Computed values

wurtzite BeO, interstitial N (Nᵢ) diffusion, path: the lowest for long-range travel, charge -3
functional: r²SCAN
remark: it may have changed its form; not checked against measurements
hopping barrier for (001) biaxial strain of -2%: 2.944 eV